DFT results

HSE06 gives a Si dangling bond (backed by one Ge, one O and one Si) with added NH2 near the interface of HfO2/SiO2 on Si0.75Ge0.25(001) strained to Si (0.6 Å into the Si0.75Ge0.25 from interface 1, its upper (001) face against SiO2) (remark: one site in one model; the site was built around H, so may be tight; a lower structure may be missing; not checked against measurements) an energy released on binding a free NH2 radical (positive if bound), charge 0 throughout of 3.86 eV, a binding energy (positive if bound) relative to a free NH2 radical (Fermi level at the VBM of Si0.75Ge0.25) of 3.59 eV, a binding energy (positive if bound) relative to a free NH2 radical (Fermi level at mid-gap of Si0.75Ge0.25) of 3.86 eV and a binding energy (positive if bound) relative to a free NH2 radical (Fermi level at the CBM of Si0.75Ge0.25) of 3.86 eV.
r2SCAN+rVV10 gives the band of the rock of CH3 bonded to O (2 modes per cell) at the reacting site after the step N-H* + Hf(MeCp)2Me(OMe) → N-Hf(MeCp)2(OMe)* + CH4 on (0001) surface of β-Si3N4 bearing 6.0 NH2 and 6.0 NH per square nanometer (cell covering 1.5 square nanometres) (remark: such values missed their lab check in r2SCAN+rVV10; the product may have lower forms) an ω_harm (lowest mode of the band) of 1171 1/cm and an ω_harm (highest mode of the band) of 1179 1/cm.
ωB97M-V//r2SCAN+rVV10 gives the reaction O-[C4H12NSi]* + Ru(EtCp)(dmpd) → O-Ru(EtCp)* + [C4H12NSi]dmpd (Ru(EtCp)(dmpd) = (2,4-dimethylpentadienyl)(ethylcyclopentadienyl)ruthenium) at a full inhibitor layer of bis(dimethylamino)dimethylsilane (bound by SiMe2(NMe2)2 + H* → SiC4H12N* + C2H7N; 2.1 per nm²), less one molecule per cell, on amorphous SiO2 surface bearing 4.1 OH groups per nm² (cell footprint 1.45 nm²) (remark: not checked against measurements; from a constrained structure, not a true saddle; one patch of a glass that a learned potential made; the reference layer relaxed to a lower form; the slab has a lower form) an energy of the transition state with respect to the separated reactants of 2.85 eV and a barrier height measured from the adsorbed state of 3.85 eV.
CCSD(T)//PBE0-D3(BJ) gives the gas-phase reaction AsCl2(NMe2) → AsCl2 + NMe2 (remark: not checked against measurements) a bond dissociation enthalpy at 298 K of 256.2 kJ mol⁻¹.
harmonic transition-state theory on rev-vdW-DF2 gives the surface reaction CH2CNCH_ads → CH2CNC_ads + H_ads on single-crystal Ir(111) (remark: this method missed its lab check on barriers) a log10 of the rate constant of the forward reaction in s⁻¹ at 200 °C of 7.1, a log10 of the rate constant of the forward reaction in s⁻¹ at 300 °C of 8.1, a log10 of the rate constant of the forward reaction in s⁻¹ at 400 °C of 8.8 and a log10(k_rev/s⁻¹) at 300 °C, per site at unit coverages of 8.4.
PBE0-D3(BJ)/SMD//B3LYP-D4 predicts that aqueous Ge-O scission with H3PO4 as the etching species (Ge(OH)F2-OGe(OH)3 cluster for GeO2) (3 extra explicit H2O, [etchant] = 1 M, associative pathway) (remark: this method missed its lab check) has a ΔG(INT3, adduct) vs. separated reactants at 25 °C of -2.2 kJ mol⁻¹, a free energy ΔG of the fourth reaction intermediate referenced to infinitely separated reactants (adduct, 25 °C) of 6.9 kJ mol⁻¹, a ΔG of TS5 (Ge–O cleavage) vs. separated reactants at 25 °C of 9.1 kJ mol⁻¹ and a ΔGPC relative to isolated reactants (T = 25 °C) of -4.1 kJ mol⁻¹.
RPBE ΔSCF on r2SCAN+rVV10 geometries predicts that a surface Al atom (bonded to 6 Ru and 3 Al, and to F and C of the adsorbate; 0.1 Å above the adsorbate-free surface's top heavy atom) beside reacted CF (split into C (on Al and Ru) and F (on Al and Ru)) on RuAl(110) (clean surface) (θ = 1.00 nm⁻²) (remark: its lab check passed, but had no case like this; its calibration, in a metal, may not carry over; other products may be lower) has an Al 2p3/2 binding energy (referenced to the Fermi level, calibrated to one measured line) of 72.83 eV.
optB88-vdW//r2SCAN+rVV10 gives MoOCl4 adsorbed on amorphous TiO2 surface bearing 4.1 OH groups per nm² (cell footprint 1.46 nm²) (remark: not checked against measurements; one patch of a glass that a learned potential made) a non-dissociative adsorption energy (negative if bound) of -1.18 eV.